Simulation summary

[r2SCAN with HSE06 band edges] Ni3Si/Si (001) contact, with As segregation (remark: this method failed its lab check): n-type barrier height = 0.38 eV, p-type barrier height = 0.74 eV
[HSE06] PtSi(110)/Si0.5Ge0.5(111), Cl interstitial at the interface, 1.25×10¹⁴ per cm² (remark: the Fermi level reaches a band edge; a lone dopant may differ; an idealized interface; the same calculation in r2SCAN failed its lab check): Schottky barrier height for electrons = 0.87 eV, Schottky barrier height for holes = 0.05 eV